Q: What does rVV10 give for monoclinic AlBN2 in C2/m?
A: The volume is 11.5 Å^3/atom.

Task: estimate the PBE result for cubic ScMg3 in Pm-3m (on the lattice of ScIn3).
Answer: nearest-neighbor distance averaged over all atoms 3.198 Å and ⟨d⟩ from the Mg site to its 12 NNs 3.198 Å

Task: estimate the vdW-DF result for tetragonal SnZnS2 in P4mm (at 2 GPa) (remark: doubtful).
Answer: density of states within about 0.4 eV of the Fermi energy 0.184 states/eV per atom

Task: estimate the GFN1-xTB (tight binding) result for wurtzite BeTe in P63mc.
Answer: Voigt–Reuss–Hill shear modulus 59.05 GPa, Hill Young's modulus E_H 144.8 GPa, elastic stiffness constant C11 172.7 GPa, elastic stiffness constant C12 53.46 GPa, elastic stiffness constant C13 35.14 GPa and elastic stiffness constant C33 201.4 GPa

Q: What does MACE-MPA-0 (machine-learned potential) give for B2 AlRh in Pm-3m (remark: without LO-TO splitting)?
A: The ω_max(Γ) is 262 cm⁻¹.

Q: What does MACE-MPA-0 (machine-learned potential) give for monoclinic TiVWGe6 in P2 (-1.2% uniaxial strain along [010])?
A: The volume is 15.3 Å^3/atom.

Q: What does LDA give for Ag3LiS2 in Ibam?
A: The m_h* (harmonic average over directions) is 0.472 m₀.

Task: estimate the PBEsol result for BaSrTi2O6 in P4mm.
Answer: volume 12.3 Å^3/atom